According to DFT (PBE), Nb3Na2Se6 (P-62m) has a volume of 23 Å³ per atom.